We ran HSE06 on Cd_Ga (site 5 of 6) in InGa6As6Sb [Cm] (1 out of 18) (remark: doubtful: it includes the strain energy of another functional's geometry) and found that its ΔE_sub is 1.1 eV.
When H_N in Ti7GaN2 [Fm-3m] (1 out of 8) is calculated with r²SCAN+D3(BJ)-ATM, the ΔE_sub is 3.7 eV.
We ran HSE06 on Zn_Ga in Ca2GaAl2 [C2/m] (1 out of 6) and found that its ΔE_sub is 0.6 eV.
We ran PET-OMat-S (machine-learned potential) on Ca substituting for Na in NaAg2BiBr6 [R3] (1 in 4) and found that its ΔE_sub is -1.3 eV.
When P_O in BaAlBO3F2 [P-62c] (1 out of 18) is calculated with r²SCAN, the ΔE_sub is 8.0 eV.
When Pb substituting for V (4-fold site) in β-V2O5 [P21/m] (1 in 8) is calculated with vdW-DF2 (remark: doubtful: it includes the strain energy of another functional's geometry), the ΔE_sub is 7.9 eV.
We ran r²SCAN-L on Ag substituting for Sb in famatinite Cu3SbS4 [I-42m] (1 in 4) (remark: doubtful: it includes the strain energy of another functional's geometry) and found that its ΔE_sub is 0.8 eV.
When Ag_Pd in SrPdSi [P213] (1 out of 16) is calculated with r²SCAN, the ΔE_sub is 1.5 eV.
We ran vdW-DF3-opt2 on Sr_Hf (15-fold site) in Hf5Si3 [P-31m] (1 out of 30) (remark: doubtful: it includes the strain energy of another functional's geometry) and found that its ΔE_sub is 2.2 eV.
When P_As in Ag2AlAsS4 [P1] (1 out of 4) is calculated with optB88-vdW (remark: doubtful: it includes the strain energy of another functional's geometry), the ΔE_sub is 0.1 eV.
When C substituting for B (next to 4 Ru) in Ca2Ru3CoB4 [P-4m2] (1 in 16) is calculated with r²SCAN+rVV10, the ΔE_sub is 0.7 eV.
When Pb_In (site 1 of 2) in BaIn2O4 [P21/m] (1 out of 8) is calculated with r²SCAN, the ΔE_sub is 2.5 eV.